DFT results

isolated neutral O–Hf atom pair, lowest state found, a positive value means Hf is the positive end of the dipole by scalar-relativistic r2SCAN → permanent dipole moment (PDM) at R = 0.2 Å 1.28 D, permanent dipole moment (PDM) at R = 0.25 Å 1.35 D, permanent dipole moment (PDM) at R = 0.3 Å 0.99 D, permanent dipole moment (PDM) at R = 0.35 Å -0.31 D, permanent dipole moment (PDM) at R = 0.4 Å -1.07 D, permanent dipole moment (PDM) at R = 0.45 Å -0.67 D
gaseous HfCp2F2 by PBE0-D3(BJ) → molecular dipole moment 3.16 D, HOMO energy, E_HOMO -6.93 eV, calculated energy difference between the LUMO and the HOMO 6.31 eV, E_ZPE 454.9 kJ/mol, S°_298 461 J/(mol K), harmonic vibrational frequency of the most intense IR band 825 1/cm
gaseous NHNH by PBE0-D3(BJ) → μ 0.00 D, HOMO eigenvalue -7.08 eV, calculated ε_LUMO − ε_HOMO 5.53 eV, ZPVE 75.3 kJ/mol, absolute entropy at 298 K and standard pressure 218 J/(mol K)
isolated neutral F–Rb atom pair, lowest state found, a positive value means Rb is the positive end of the dipole by scalar-relativistic r2SCAN → permanent dipole moment (PDM) at R = 1.6 Å 2.61 D, permanent dipole moment (PDM) at R = 1.8 Å 4.68 D
gaseous GaCl(NMe3), name: chloro(trimethylamine)gallium by ωB97M-V without VV10//ωB97X-D3(BJ) → electric dipole moment 4.66 D
an isolated pair of neutral Ge and Ta atoms, lowest electronic state found, positive if the Ta end is positive by scalar-relativistic r2SCAN → permanent dipole moment (PDM) at R = 0.8 Å 4.51 D, permanent dipole moment (PDM) at R = 0.9 Å 4.29 D, permanent dipole moment (PDM) at R = 1 Å 1.82 D, permanent dipole moment (PDM) at R = 1.1 Å 2.00 D, permanent dipole moment (PDM) at R = 1.2 Å 2.12 D, permanent dipole moment (PDM) at R = 1.3 Å 2.11 D
gaseous Pt(CH3)2 by ωB97X-D3(BJ) → electric dipole moment 0.38 D
gaseous SiH2(NH2Me) by PBE0-D3(BJ) → molecular dipole moment 5.41 D, HOMO energy, E_HOMO -5.24 eV, calculated energy difference between the LUMO and the HOMO 4.40 eV, E_ZPE 217.8 kJ/mol, S°_298 303 J/(mol K), harmonic vibrational frequency of the most intense IR band 1988 1/cm
gaseous Cd(NEt2)2 by PBE0-D3(BJ) → molecular dipole moment 0.31 D, HOMO energy, E_HOMO -5.34 eV, calculated energy difference between the LUMO and the HOMO 5.02 eV, E_ZPE 721.2 kJ/mol, S°_298 540 J/(mol K), harmonic vibrational frequency of the most intense IR band 2917 1/cm
gaseous MnI3, name: manganese triiodide by ωB97M-V without VV10//ωB97X-D3(BJ) (remark: spin-contaminated) → electric dipole moment 2.15 D
gaseous BiMe2Et by PBE0-D3(BJ) → molecular dipole moment 0.20 D, HOMO energy, E_HOMO -6.45 eV, calculated energy difference between the LUMO and the HOMO 6.23 eV, E_ZPE 357.7 kJ/mol, S°_298 411 J/(mol K), harmonic vibrational frequency of the most intense IR band 3029 1/cm
gaseous cyclo[CHCHCHCHCHCHCHCH] by PBE0-D3(BJ) → μ 0.00 D, HOMO eigenvalue -6.20 eV, calculated ε_LUMO − ε_HOMO 4.84 eV, ZPVE 349.4 kJ/mol, absolute entropy at 298 K and standard pressure 324 J/(mol K)
gaseous Ga(tBu)3 by PBE0-D3(BJ) → molecular dipole moment 0.10 D, HOMO energy, E_HOMO -6.30 eV, calculated energy difference between the LUMO and the HOMO 5.49 eV, E_ZPE 951.9 kJ/mol, S°_298 569 J/(mol K), harmonic vibrational frequency of the most intense IR band 2995 1/cm
gaseous InH2(NH3), name: amminedihydridoindium by ωB97M-V without VV10//ωB97X-D3(BJ) → electric dipole moment 4.56 D
gaseous Pt(CO)3 by PBE0-D3(BJ) → molecular dipole moment 0.00 D, HOMO energy, E_HOMO -7.80 eV, calculated energy difference between the LUMO and the HOMO 4.86 eV, E_ZPE 61.3 kJ/mol, S°_298 369 J/(mol K), harmonic vibrational frequency of the most intense IR band 2130 1/cm
an isolated pair of neutral As and W atoms, lowest electronic state found, positive if the W end is positive by scalar-relativistic r2SCAN → permanent dipole moment (PDM) at R = 1.4 Å -0.55 D, permanent dipole moment (PDM) at R = 1.5 Å 0.82 D, permanent dipole moment (PDM) at R = 1.6 Å 1.55 D, permanent dipole moment (PDM) at R = 1.8 Å 2.51 D, permanent dipole moment (PDM) at R = 2 Å 3.10 D, permanent dipole moment (PDM) at R = 2.2 Å 3.42 D
gaseous SnH2Me2 by PBE0-D3(BJ) → molecular dipole moment 0.77 D, HOMO energy, E_HOMO -8.04 eV, calculated energy difference between the LUMO and the HOMO 7.80 eV, E_ZPE 224.2 kJ/mol, S°_298 330 J/(mol K), harmonic vibrational frequency of the most intense IR band 1910 1/cm
gaseous BCl2(NEt2) by PBE0-D3(BJ) → molecular dipole moment 3.25 D, HOMO energy, E_HOMO -7.43 eV, calculated energy difference between the LUMO and the HOMO 7.15 eV, E_ZPE 387.6 kJ/mol, S°_298 408 J/(mol K), harmonic vibrational frequency of the most intense IR band 1535 1/cm
gaseous Si(OCH2)(OCH3)2(CH2CH2CH3) by ωB97X-D3(BJ) → electric dipole moment 1.43 D
gaseous NbF4 by PBE0-D3(BJ) → μ 0.00 D, HOMO eigenvalue -6.53 eV, calculated ε_LUMO − ε_HOMO 3.97 eV, ZPVE 21.6 kJ/mol, absolute entropy at 298 K and standard pressure 336 J/(mol K)
gaseous ZnMe, name: methylzinc by ωB97M-V without VV10//ωB97X-D3(BJ) → electric dipole moment 0.13 D
isolated neutral Ru–Os atom pair, lowest state found, a positive value means Os is the positive end of the dipole by scalar-relativistic r2SCAN → permanent dipole moment (PDM) at R = 0.9 Å -0.82 D, permanent dipole moment (PDM) at R = 1 Å -1.07 D, permanent dipole moment (PDM) at R = 1.1 Å -0.69 D, permanent dipole moment (PDM) at R = 1.2 Å -0.72 D, permanent dipole moment (PDM) at R = 1.3 Å -0.50 D, permanent dipole moment (PDM) at R = 1.4 Å -0.21 D
gaseous AsMe2(hmds), hmds: bis(trimethylsilyl)amido by PBE0-D3(BJ) → molecular dipole moment 0.86 D, HOMO energy, E_HOMO -6.56 eV, calculated energy difference between the LUMO and the HOMO 6.28 eV, E_ZPE 797.0 kJ/mol, S°_298 620 J/(mol K), harmonic vibrational frequency of the most intense IR band 974 1/cm
gaseous Mo(SiClF2)Cl4 by ωB97X-D3(BJ) → electric dipole moment 0.93 D
isolated neutral Pd–Xe atom pair, lowest state found, a positive value means Xe is the positive end of the dipole by scalar-relativistic r2SCAN → permanent dipole moment (PDM) at R = 0.8 Å 1.62 D, permanent dipole moment (PDM) at R = 0.9 Å -0.34 D, permanent dipole moment (PDM) at R = 1 Å 1.71 D, permanent dipole moment (PDM) at R = 1.1 Å 0.83 D, permanent dipole moment (PDM) at R = 1.2 Å -0.34 D, permanent dipole moment (PDM) at R = 1.3 Å -1.16 D
isolated neutral Cd–La atom pair, lowest state found, a positive value means La is the positive end of the dipole by scalar-relativistic r2SCAN → permanent dipole moment (PDM) at R = 0.35 Å 0.10 D, permanent dipole moment (PDM) at R = 0.4 Å 3.59 D, permanent dipole moment (PDM) at R = 0.45 Å 1.28 D, permanent dipole moment (PDM) at R = 0.5 Å 0.47 D, permanent dipole moment (PDM) at R = 0.6 Å -0.24 D, permanent dipole moment (PDM) at R = 0.7 Å 1.93 D
an isolated pair of neutral Ne and Cl atoms, lowest electronic state found, positive if the Cl end is positive by scalar-relativistic r2SCAN → permanent dipole moment (PDM) at R = 1.5 Å -2.58 D, permanent dipole moment (PDM) at R = 1.6 Å -2.17 D, permanent dipole moment (PDM) at R = 1.8 Å -1.47 D, permanent dipole moment (PDM) at R = 2 Å -0.96 D, permanent dipole moment (PDM) at R = 2.2 Å -0.60 D, permanent dipole moment (PDM) at R = 2.4 Å -0.37 D
isolated neutral Sb–Pb atom pair, lowest state found, a positive value means Pb is the positive end of the dipole by scalar-relativistic r2SCAN → permanent dipole moment (PDM) at R = 0.9 Å -0.38 D, permanent dipole moment (PDM) at R = 1 Å -0.32 D, permanent dipole moment (PDM) at R = 1.1 Å -0.41 D, permanent dipole moment (PDM) at R = 1.2 Å -0.31 D, permanent dipole moment (PDM) at R = 1.3 Å -0.15 D, permanent dipole moment (PDM) at R = 1.4 Å -0.01 D
gaseous Ge2H4, name: digermene by ωB97M-V without VV10//ωB97X-D3(BJ) → electric dipole moment 0.01 D
isolated neutral Mo–Tl atom pair, lowest state found, a positive value means Tl is the positive end of the dipole by scalar-relativistic r2SCAN → permanent dipole moment (PDM) at R = 1.5 Å -2.52 D, permanent dipole moment (PDM) at R = 1.6 Å -2.41 D, permanent dipole moment (PDM) at R = 1.8 Å -2.09 D, permanent dipole moment (PDM) at R = 2 Å -0.61 D, permanent dipole moment (PDM) at R = 2.2 Å -0.70 D, permanent dipole moment (PDM) at R = 2.4 Å -0.79 D
isolated neutral Li–Ni atom pair, lowest state found, a positive value means Ni is the positive end of the dipole by scalar-relativistic r2SCAN → permanent dipole moment (PDM) at R = 0.3 Å -1.15 D, permanent dipole moment (PDM) at R = 0.35 Å -1.32 D, permanent dipole moment (PDM) at R = 0.4 Å -1.47 D, permanent dipole moment (PDM) at R = 0.45 Å -1.62 D, permanent dipole moment (PDM) at R = 0.5 Å -1.78 D, permanent dipole moment (PDM) at R = 0.6 Å -2.17 D
gaseous SiCl(NH3), name: amminechlorosilicon by ωB97M-V without VV10//ωB97X-D3(BJ) → electric dipole moment 5.43 D